First-principles data

Au16Y15Sb in Fm-3m by r2SCAN => net spin moment 0.00 μB/atom
Bi4Pt2Rh(20-1) slab in C2/m by r2SCAN => meta-GGA (r2SCAN) adsorption energy for *O 1.782 eV, E_ads of OOH (r2SCAN) 3.88 eV, E_ads(O) − E_ads(OOH) (r²SCAN) -2.10 eV
KAgSe in Cmcm, no spin by r2SCAN+rVV10 => density ρ 4.44 g/cm³, energy of cohesion 3.03 eV/atom [expt.: KAgSe (PbFCl type, P4/nmm): density 4.84 g/cm³ (X-ray density, X-ray diffraction)]
Pd7Mo in C2/m by r2SCAN => net spin moment 0.00 μB/atom
SnTiO4 in P-42_1m by DD-RSH-CAM with spin-orbit coupling => calculated bandgap difference (lowest direct − fundamental, DD-RSH-CAM) 0.00 eV
AgVS2O8 in C2/m by r2SCAN+U => B0 40 GPa
BaGdCl5 in C2/c by HSE06 => calculated lowest direct bandgap 5.25 eV
Mn3Ir5 in Cmmm by r2SCAN => density ρ 16.97 g/cm³, E_compound − E_competing phases 36 meV per atom, energy of cohesion 5.97 eV/atom, DOS at EF 0.77 per eV per atom
Nb7Ti in I4/mmm by r2SCAN => elongation of the equilibrium crystal shape 1, equilibrium morphology flatness 1.01, fractional area of the dominant set of symmetry-equivalent faces on the Wulff polyhedron 30 %, mean surface energy of the equilibrium morphology 2.24 J/m^2, formation energy of a 5-nanometer particle 0.333 eV/atom, equilibrium morphology sphericity 0.96
CuZr5Sb3(10-10) slab in P6_3/mcm, sites: 1 by RPA, on RPBE's structures => CO adsorption energy (RPA) -1.94 eV
AgHC2O2 in P2_1/c by HSE06 => calculated Eg 3.05 eV
ZrW2O8 in P213 by r2SCAN => net spin moment 0.00 μB/atom